{"formula": "tetragonal UNI", "sg": "P4/nmm", "case": "isolated sheet, 2-layer stack", "xc": "MS1", "magnetic moment per atom [μ_B/atom]": 0.67}
{"formula": "IrCoAl2", "case": "(110) thin film, ~10 Å thick", "xc": "LDA", "magnetic moment per atom [μ_B/atom]": 0.00}
{"formula": "orthorhombic FePd3Cu", "sg": "Cmcm", "case": "(100) surface plane, 7.8 Å thick", "xc": "LDA", "magnetic moment per atom [μ_B/atom]": 0.82}
{"formula": "Pt2NiCu3", "case": "(001) thin film, approximately 11 Å thick, indexed in the ordered unit cell, with Fe on the outermost Cu sites", "xc": "PBEsol", "magnetic moment per atom [μ_B/atom]": 0.67}
{"formula": "cubic Ba2FeNbO6", "sg": "Fm-3m", "xc": "PBEsol+SOC", "remark": "not the ground state", "magnetic moment per atom [μ_B/atom]": 0.49}
{"formula": "DySe", "case": "(001) thin film, thickness ~12 Å, Y replacing the outermost Dy atoms", "xc": "r²SCAN", "remark": "doubtful: the cells may be in different spin or electronic states, so their differences needn't come from the stated change", "magnetic moment per atom [μ_B/atom]": 1.10}
{"formula": "MnPbTeO6", "sg": "P312", "case": "(11-20) surface, 7.7 Å film", "xc": "PBEsol", "remark": "not the ground state", "magnetic moment per atom [μ_B/atom]": 0.33}
{"formula": "orthorhombic Pt4NiGa", "sg": "Cmmm", "xc": "r²SCAN", "magnetic moment per atom [μ_B/atom]": 0.23}
{"formula": "tetragonal GdPt2Ge2", "sg": "P4/nmm", "xc": "PBEsol", "magnetic moment per atom [μ_B/atom]": 1.41}
{"formula": "CaFeNiAs2", "case": "(100) thin film, thickness ~8 Å, P replacing the outermost As atoms", "xc": "PBEsol", "magnetic moment per atom [μ_B/atom]": 0.21}
{"formula": "MoTlOCl4", "sg": "C2", "case": "sheet, 1 layer", "xc": "PBEsol+SOC", "magnetic moment per atom [μ_B/atom]": 0.14}
{"formula": "CrBO4", "sg": "I-4", "case": "(100) surface, 4.6 Å film", "xc": "r²SCAN", "magnetic moment per atom [μ_B/atom]": 0.17}
{"formula": "Mg5VO6", "sg": "C2/m", "case": "(010) surface, 13.4 Å film", "xc": "PBEsol", "remark": "doubtful", "magnetic moment per atom [μ_B/atom]": 0.20}
{"formula": "rhombohedral Cu2MoBr6", "sg": "R-3", "xc": "rVV10", "magnetic moment per atom [μ_B/atom]": 0.22}
{"formula": "cubic PuBi", "sg": "Fm-3m", "xc": "PBEsol+SOC", "remark": "not the ground state", "magnetic moment per atom [μ_B/atom]": 2.38}
{"formula": "MnRhTe", "sg": "F-43m", "xc": "HSEsol", "magnetic moment per atom [μ_B/atom]": 1.41}
{"formula": "hexagonal CoNi3", "sg": "P-6m2", "case": "(11-20) surface plane, 4.9 Å thick", "xc": "PBEsol", "magnetic moment per atom [μ_B/atom]": 0.99}
{"formula": "RbEuS2", "sg": "R-3m", "case": "(11-20) surface, 4.1 Å film", "xc": "HISS", "magnetic moment per atom [μ_B/atom]": 1.50}
{"formula": "orthorhombic NbCo2Ni2Ag", "sg": "Imm2", "xc": "LDA", "magnetic moment per atom [μ_B/atom]": 0.09}
{"formula": "orthorhombic CoPd2", "sg": "Immm", "case": "(001) surface plane, 16.2 Å thick", "xc": "BLYP", "magnetic moment per atom [μ_B/atom]": 0.88}
{"formula": "trigonal Eu2O2S", "sg": "P-3m1", "case": "(10-11) surface plane, 11.9 Å thick", "xc": "r²SCAN", "magnetic moment per atom [μ_B/atom]": 2.40}
{"formula": "tetragonal ScRuCo2C", "sg": "P4/mmm", "xc": "WC", "magnetic moment per atom [μ_B/atom]": 0.18}
{"formula": "orthorhombic Cr5MnRh6", "sg": "Cmmm", "xc": "r²SCAN", "remark": "not the ground state", "magnetic moment per atom [μ_B/atom]": 1.24}
{"formula": "tetragonal Rh4Ni3Ge", "sg": "I4/mmm", "case": "(100) surface plane, 9.5 Å thick", "xc": "PBEsol", "magnetic moment per atom [μ_B/atom]": 0.25}